Calculations on Al6C5 in #12 with DFT-PBEsol yield a mean Al-site bond distance (CN = 5) of 2.109 Å.